First-principles data

1. (110)-oriented silicon with hydrogen surface termination outside the reaction site, band of the Si-H stretch of SiH bonded to three Si (2 modes per cell) at the reacting site after the step Cl* + H* → HCl(g) (at two bonded surface atoms (Ge-Cl and Ge-H)), cell area 1.3 nm²: r2SCAN+rVV10 (remark: the product may have lower forms) average bond length for the stretching mode 1.496 Å, Cartesian force constant of the bonded pair projected onto the bond axis 15.7 eV/Å²
2. GaAs(111)B-2×2 free of foreign adsorbates, reaction GaCH3(g) → GaCH3* (adsorption of a growth species), 1.66 nm² surface cell: rev-vdW-DF2//r2SCAN+rVV10 (remark: not checked against measurements; a bond of the slab itself opens) adsorption energy (negative values indicate binding) -1.63 eV
3. O vacancy with 2 N in place of 2 O beside it near the interface of amorphous Al2O3 on bixbyite In2O3(001), depth in a-Al2O3 = 0.1 Å, relative to interface 1: DFT-HSE06 (remark: one site in one model; a metastable level; includes a wider rearrangement of the stack; this method missed its lab check) +2/+1 transition level above the VBM of bixbyite In2O3 1.88 eV, +1/0 transition level above the VBM of bixbyite In2O3 1.56 eV
4. Si on S's site in free-standing monolayer 2H-WS2: DFT-HSE06 (remark: such sites, shapes and spins missed their lab check) Si–W bond length to the nearest neighbor (q = -1) 2.46 Å, Bader charge of the Si atom in charge state -1 0.22 e, spin magnetic moment per supercell, charge state -2 0.0 μ_B, Si–W bond length to the nearest neighbor (q = -2) 2.56 Å, Bader charge of the Si atom in charge state -2 0.09 e
5. polar orthorhombic (Pca21) Hf0.5Zr0.5O2 with Sn on 6.25% of the cation sites, stress-free, one quasi-random Hf15Zr15Sn2O64 cell, uniform polarization reversal with oxygen crossing the cation planes, through Pbcm: DFT-PBEsol (remark: not checked against measurements) activation barrier for ferroelectric switching 151.6 meV per formula unit, ΔE between final and initial polarization states, E_final − E_initial, with dopants kept on their original sites 0.5 meV per formula unit, ferroelectric polarization Ps along c, half of the total reversal 2P_s 68.6 μC cm⁻²
6. amorphous 4:1:1 indium-gallium-zinc oxide, Ga atom (neighbours O at 1.89, 1.93, 1.94 and 2.05 Å; H at 1.63 Å; nearest metal Zn at 3.18 Å; 1.63 Å from the defect) at an O vacancy holding one H (charge -1; as H on metal; the missing O was bonded to 2 In and 2 Ga; nearest metals Ga at 1.8 Å, Ga at 2.2 Å, In at 2.3 Å, In at 2.3 Å and Ga at 3.4 Å): HSE06 on r2SCAN geometries (remark: such values missed their lab check; a learned potential made the glass; the structure isn't a minimum in HSE06; it may ionize in a larger cell; metals trap two of the electrons, and in HSE06 such forms are almost never as stable as charge +1) ⁷¹Ga C_Q 9.1 MHz, electric-field-gradient (EFG) asymmetry η 0.55
7. reaction Ni(iPr-amd)2* → Ni(CH3CH(CH3)NC(CH2)NCH(CH3)CH3)(iPr-amd)* + H* on Ni/Si-terminated NiSi(111), iPr-amd: N,N'-diisopropylacetamidinate: RPBE//rev-vdW-DF2 forward barrier Ea,fwd, referenced to the adsorbed reactant 1.39 eV, TS energy vs. gas-phase reactant 1.29 eV
8. gas-phase reaction cyclo[CHCHCHCHCHCHCHCH] → cyclo[CCHCHCCHCHCHCH] + H2: CCSD(T)//PBE0-D3(BJ) (remark: the same calculation in ωB97M-V missed its lab check on main-group barriers) one-step enthalpy of activation, 298 K 458.6 kJ/mol
9. the aqueous cleavage of the Zn-O bond of Zn(OH)(H2O)2-OSn(OH)3 (a cluster model of an oxide of In, Ga, Zn or Sn, such as IGZO or ITO) by HF with H3O⁺, 3 further explicit waters, etchant at 1 mol/L, its parts already together, a path on which the metal first binds the new group: B3LYP-D4/C-PCM (remark: this method missed its lab check; the metal has fewer neighbors than in many solids, so may react far more easily than its film; the metal may hold too few waters; ωB97M-V's barriers on metals are below measured ones; forms with a further bridge, which can be much lower, were left out) free energy difference at 25 °C between the two points that fix the ωB97M-V barrier (upper minus lower) 15.7 kJ/mol
10. an isolated pair of neutral Mn and Hg atoms, lowest electronic state found, spin-unrestricted: scalar-relativistic Hartree-Fock (remark: unlike r2SCAN's) excess of α over β electrons at an interatomic distance of 1.2 Å 5, excess of α over β electrons at an interatomic distance of 1.4 Å 7, excess of α over β electrons at an interatomic distance of 1.6 Å 7, excess of α over β electrons at an interatomic distance of 1.8 Å 7, excess of α over β electrons at an interatomic distance of 2 Å 7, excess of α over β electrons at an interatomic distance of 2.2 Å 7
11. O-adsorbed Cu(110) (θ = 22.3 O/nm², initially adsorbate-free surface), 0.72 nm² surface cell: r2SCAN+rVV10 (remark: a rebuilt layer, which a real surface needn't reach; r2SCAN+rVV10's magnetism here may be an artefact) mean Bader charge before the modification, lifted surface Cu bonded to 2 O of the added atoms 0.00 e, mean q_Bader(Cu) after modification, lifted surface Cu bonded to 2 added O atoms 0.72 e, mean Cu–Cu back-bond length before modification (intact bonds, lifted surface Cu bonded to 2 added O) 2.488 Å, post-modification mean bond distance of intact back bonds to Cu for lifted surface Cu coordinated by 2 added O 2.641 Å
12. Lu-doped tetragonal (P42/nmc) Hf0.5Zr0.5O2 with Lu on 18.8% of cation sites and compensating vacancies on 4.69% of O sites, zero stress, one Hf13Zr13Lu6O61 special quasirandom structure (SQS): DFT-r2SCAN (remark: the same calculation in r2SCAN+rVV10 missed its lab check; the polar phase is strongly distorted; the tetragonal cell has distorted in this method; nearer to cubic than to tetragonal) total energy relative to the ferroelectric orthorhombic phase (Pca21) -40.6 meV per formula unit
13. ordered Hf0.5Zr0.5O2 (Pc, monoclinic), yttrium-on-hafnium substitution, polar orthorhombic phase, Hf and Zr in alternate (001) planes, charge -1, atom: Zr with 7 O at 2.04 to 2.31 Å, 3.7 Å from the defect: HSE06 ΔSCF on r2SCAN geometries (remark: such values missed their lab check, which had only other elements) binding-energy shift of the Zr 3d photoemission peak from its position in the defect-free material -0.26 eV
14. In-Ga-O in the amorphous phase (In:Ga at. ratio 3:1), 11 O atoms (those within 4 Å of the defect) at interstitial H (charge -1; as H on metal; nearest metals In at 1.8 Å, In at 2.2 Å, In at 2.5 Å, In at 3.0 Å and In at 3.1 Å): DFT-r2SCAN (remark: not checked against measurements; a learned potential made the glass; usually not the lowest form at this charge; without the cell's charged background, about 0.2 eV higher per unit of positive charge) average initial-state O 1s BE shift vs. the same atoms in the defect-free cell -0.10 eV
15. anion dissociation (TiF2(OH)⁻ → TiF(OH)⁻ + F, gas phase): ωB97M-V//ωB97X-D3(BJ) (remark: not checked against measurements) 0 K dissociation energy 6.26 eV
16. gas-phase dissociative electron attachment e⁻ + Hdmae → dmae⁻ + H, parent molecule: 2-dimethylaminoethanol, dmae: 2-dimethylaminoethoxyl radical: CCSD(T)//ωB97X-D3(BJ) (remark: not checked against measurements) 0 K thermochemical limit for the reaction 2.66 eV
17. Cu2O(100) slab with 5.6 bridge-bonded OH per nm² (native Cu oxide model), reaction C4H9S* → C4H8 + SH* at a full inhibitor layer of butanethiol (bound by BuSH + OH* → C4H9S* + H2O; 5.6 per nm²), 1.43 nm² supercell: transition-state theory on rev-vdW-DF2//r2SCAN+rVV10 (remark: r2SCAN+rVV10 missed its lab check on layers' densities and losses) log10(net TOF / s⁻¹) at 150 °C, without competing reactions -14.6, log10(net TOF / s⁻¹) at 250 °C, without competing reactions -9.3, log10(net TOF / s⁻¹) at 350 °C, without competing reactions -5.7, log10(net TOF / s⁻¹) at 450 °C, without competing reactions -3.1
18. gas-phase DI channel e⁻ + HfH2F → 2e⁻ + HfH2⁺ + F: ωB97M-V//ωB97X-D3(BJ) (remark: not checked against measurements; a structure keeps a stray imaginary mode) 0 K thermochemical limit for the reaction 14.10 eV
19. a-InGaZnO4, Zn atom (neighbours O at 1.89, 1.95, 2.01 and 2.04 Å; nearest metal In at 2.99 Å; 3.77 Å from the defect) at interstitial H (charge +1; as a hydroxyl; nearest metals Ga at 2.3 Å, In at 2.6 Å, Ga at 2.6 Å, Zn at 2.7 Å and Ga at 2.9 Å): HSE06 on r2SCAN geometries (remark: such values missed their lab check; a learned potential made the glass) ⁶⁷Zn quadrupolar coupling constant C_Q -22.2 MHz, electric-field-gradient (EFG) asymmetry η 0.37
20. PtO + Cl⁻ channel of DEA to gaseous PtOCl: B2GP-PLYP-D3(BJ)//ωB97X-D3(BJ) (remark: not checked against measurements; a ground state's spin is unsure) 0 K thermochemical limit for the reaction -0.46 eV
21. Ga(NMe2)3 adsorbed on α-cristobalite SiO2(101) with 4.9 single silanols per nm², coverage 0.61 per nm², reacted: GaC6H19N3 (with H from the surface, on O): r2SCAN+rVV10 (remark: this method missed its lab check; counts from the monomer, though the vapour can be largely dimers; other products may be lower) adsorption energy with surface reaction, referenced to the gas-phase molecule (exothermic negative) -2.63 eV
22. wurtzite ZnO (P63mc, hexagonal), sodium-on-zinc substitution, q = -1, defect density 1×10²⁰ cm⁻³, without phonon-carrier scattering, orientational average: HSE06 (partly with r2SCAN force constants) + T-matrix and Boltzmann transport (remark: the same calculation in r2SCAN missed its lab check on dopants that give free carriers) κL (300 K, defect mass perturbation only) 49.6 W/(m·K)
23. amorphous 5:1:6 indium-gallium-zinc oxide, Zn atom (bonded to 4 O at 1.92 to 2.01 Å), non-defective cell, melt-quench realization 3: LAK on r2SCAN geometries (remark: such values missed their lab check; a learned potential made the glass) ⁶⁷Zn quadrupolar coupling constant C_Q 17.1 MHz
24. HfO2:Y (monoclinic P21/c, 6.25 cat.% Y, compensating V_O at 1.56% of O sites, dopants sequentially filling adjacent cation planes ⊥ polar-phase c axis), supercell of Hf30Y2O63, σij = 0 for all components: r2SCAN+rVV10 (remark: not checked against measurements) tr(ε∞)/3 4.51